Computed values

Within r²SCAN+rVV10, Ba2CrP2 (space group Ibam) is found to have a largest local moment of 3.14 Bohr magnetons, a magnetization of 0.00 T, an abs(P(E_F)) of 0.0 % and an energetic preference for ferromagnetism over the lowest-lying alternative ordering of -43.9 meV per magnetic atom. Within r²SCAN+U+rVV10, CsVF₄ (space group P4/mmm, #123) is found to have a calculated electronic band gap of 1.71 eV. Within r²SCAN+rVV10, RbTl₂VO₄ (space group Imm2, #44) is found to have a calculated electronic band gap of 3.16 eV. LiCuMnTe₂ (space group Fdd2, #43) was studied in DFT-r2SCAN, where its volume per atom equals 25.2 A^3/atom. RbClO₄ (space group I4̄2m, #121) was studied in rev-vdW-DF2, where its enthalpy of formation equals -0.69 eV per atom. In experiments on RbClO4 (Pnma), the formation enthalpy is -103.87 kcal/mol (298 K). Cs₂CrI₄Br (space group I4mm, #107) was studied in r²SCAN+U, where its enthalpy of formation equals -1.22 eV per atom. Within DFT-HSE06, chalcopyrite AgInSe2 (space group I-42d) is found to have a calculated electronic band gap of 0.92 eV. Measurements on it find a band gap of 1.18 eV. Within r²SCAN+U, with Eu²⁺ and U = 5 eV, LiEuInS₃ (space group Cmcm, #63) is found to have a position of the lowest unoccupied 4f level (r2SCAN+U) of 10.7 eV and a r2SCAN+U energy of the highest occupied 4f state of 0.4 eV. K₄Th₃O₈ (space group R3̄m, #166) was studied in DFT-PBE, where its calculated minimum direct band gap equals 3.42 eV. AlPuO2(OH)4·2H2O (space group C2) was studied in r²SCAN+rVV10, where its ρ equals 4.84 g/cm^3 and its energy of cohesion equals 4.45 eV per atom. MgTiWB₆ (space group R3m, #160) was studied in DFT-PBE, where its ρ equals 6.78 g/cm^3, its energy relative to competing phases equals -64 meV atom⁻¹, its energy of cohesion equals 6.43 eV per atom and its N(E_F) equals 0.09 per eV per atom. N₂S₃Br₂ (space group P2₁, #4) was studied in r²SCAN+D4, where its enthalpy of formation equals 0.31 eV per atom. RbPb₂Br₅ (space group I4/mcm, #140) was studied in DFT-PBE, where its magnetic moment equals 0.00 μ_B/atom. AgBaGdTe₃ (space group Cmcm, #63) was studied in r²SCAN+rVV10 (remark: the magnetic order is undecided), where its magnetic moment equals 0.00 μ_B/atom. BaHfCl6 (space group R-3) was studied in r²SCAN+rVV10, where its bulk modulus B equals 20 GPa. CsSbF6 (space group R-3) was studied in PBE0, where its magnetic moment equals 0.00 μ_B/atom.